Within r2SCAN meta-GGA, hexagonal TmCuGe (P63/mmc) is found to have a distance between the nearest copper and germanium atoms of 2.40 angstrom and a distance between the nearest thulium and copper atoms of 3.02 angstrom.
tetragonal Sr2Zn7Si (P-4m2) was studied in r2SCAN meta-GGA, where its distance between the nearest zinc and silicon atoms equals 2.55 angstrom, its nearest-neighbour Zn–Zn distance equals 2.55 angstrom and its distance between the nearest strontium and zinc atoms equals 3.28 angstrom.
trigonal Nb2CSeS (P3m1) was studied in r2SCAN+rVV10, where its distance between the nearest niobium and carbon atoms equals 2.23 angstrom, its distance between the nearest niobium and sulfur atoms equals 2.49 angstrom and its distance between the nearest niobium and selenium atoms equals 2.62 angstrom.
orthorhombic BaAu2Al (Pnma) was studied in r2SCAN meta-GGA, where its distance between the nearest gold and aluminum atoms equals 2.57 angstrom and its distance between the nearest barium and gold atoms equals 3.30 angstrom.
tetragonal Pd9Ga2Te (P4/mmm) was studied in r2SCAN meta-GGA, where its distance between the nearest palladium and gallium atoms equals 2.70 angstrom, its nearest-neighbour Pd–Pd distance equals 2.73 angstrom and its distance between the nearest palladium and tellurium atoms equals 2.80 angstrom.
orthorhombic Sc5Zr3 (Pmm2) was studied in r2SCAN meta-GGA, where its distance between the nearest scandium and zirconium atoms equals 3.19 angstrom, its nearest-neighbour Zr–Zr distance equals 3.20 angstrom and its nearest-neighbour Sc–Sc distance equals 3.21 angstrom.
Within r2SCAN+rVV10, monoclinic C6H7Cl2N (P21/c) is found to have a distance between the nearest hydrogen and nitrogen atoms of 1.06 angstrom, a distance between the nearest carbon and hydrogen atoms of 1.08 angstrom, a distance between the nearest carbon and nitrogen atoms of 1.34 angstrom, a distance between the nearest carbon and chlorine atoms of 1.81 angstrom and a distance between the nearest hydrogen and chlorine atoms of 1.92 angstrom.
orthorhombic Cs2TiSe3 (Cmcm) was studied in r2SCAN+rVV10, where its distance between the nearest titanium and selenium atoms equals 2.36 angstrom and its distance between the nearest cesium and selenium atoms equals 3.58 angstrom.
Within r2SCAN+rVV10, rhombohedral Y2IrTe (R-3m) is found to have a distance between the nearest yttrium and iridium atoms of 2.80 angstrom and a distance between the nearest yttrium and tellurium atoms of 3.16 angstrom.
hexagonal CaSc5Al3 (P63/mcm) was studied in r2SCAN meta-GGA, where its distance between the nearest scandium and aluminum atoms equals 2.79 angstrom, its nearest-neighbour Ca–Ca distance equals 3.14 angstrom and its nearest-neighbour Sc–Sc distance equals 3.14 angstrom.
Within r2SCAN+rVV10, hexagonal SrPdBi (P63/mmc) is found to have a distance between the nearest palladium and bismuth atoms of 2.69 angstrom and a distance between the nearest strontium and palladium atoms of 3.51 angstrom.
Within r2SCAN meta-GGA, Ni2AgZn3 (P4/mmm) is found to have a distance between the nearest nickel and zinc atoms of 2.48 angstrom and a nearest-neighbour Ag–Ag distance of 2.74 angstrom.
trigonal Ag3O (P-31m) was studied in r2SCAN meta-GGA, where its distance between the nearest silver and oxygen atoms equals 2.30 angstrom.
Within r2SCAN meta-GGA, hexagonal ZrFe6Sn6 (P6/mmm) is found to have a nearest-neighbour Fe–Fe distance of 2.68 angstrom, a distance between the nearest iron and tin atoms of 2.70 angstrom and a distance between the nearest zirconium and tin atoms of 2.93 angstrom.
Within r2SCAN+U, monoclinic Ca2NiNbO6 (P21/m) is found to have a distance between the nearest niobium and oxygen atoms of 1.96 angstrom, a distance between the nearest nickel and oxygen atoms of 1.98 angstrom and a distance between the nearest calcium and oxygen atoms of 2.31 angstrom.
tetragonal Zr5RhZn4 (P4/mmm) was studied in r2SCAN meta-GGA, where its distance between the nearest zirconium and rhodium atoms equals 2.84 angstrom and its distance between the nearest zirconium and zinc atoms equals 2.87 angstrom.
triclinic C20H14N2 (P-1) was studied in r2SCAN+rVV10, where its distance between the nearest carbon and hydrogen atoms equals 1.08 angstrom, its nearest-neighbour C–C distance equals 1.21 angstrom and its distance between the nearest carbon and nitrogen atoms equals 1.33 angstrom.
Ho2RhIn8 (P4/mmm) was studied in r2SCAN meta-GGA, where its distance between the nearest rhodium and indium atoms equals 2.74 angstrom, its nearest-neighbour In–In distance equals 2.97 angstrom and its distance between the nearest holmium and indium atoms equals 3.21 angstrom.
Within r2SCAN meta-GGA, cubic Au7As (Fm-3m) is found to have a distance between the nearest gold and arsenic atoms of 2.93 angstrom and a nearest-neighbour Au–Au distance of 2.93 angstrom.
tetragonal USiSe (I4/mmm) was studied in r2SCAN meta-GGA, where its nearest-neighbour Si–Si distance equals 2.74 angstrom and its distance between the nearest uranium and selenium atoms equals 2.92 angstrom.
Within r2SCAN meta-GGA, orthorhombic TaNbO5 (Pnma) is found to have a distance between the nearest tantalum and oxygen atoms of 1.83 angstrom and a distance between the nearest niobium and oxygen atoms of 1.91 angstrom.
tetragonal Sn3Ge (P-4m2) was studied in r2SCAN meta-GGA, where its distance between the nearest tin and germanium atoms equals 2.69 angstrom and its nearest-neighbour Sn–Sn distance equals 2.81 angstrom.
Within r2SCAN meta-GGA, tetragonal MgRhCu2 (P4/mmm) is found to have a nearest-neighbour Cu–Cu distance of 2.62 angstrom and a distance between the nearest magnesium and rhodium atoms of 2.62 angstrom.
Within r2SCAN meta-GGA, orthorhombic SrCu3Al5 (Cmcm) is found to have a distance between the nearest copper and aluminum atoms of 2.42 angstrom and a distance between the nearest strontium and copper atoms of 3.35 angstrom.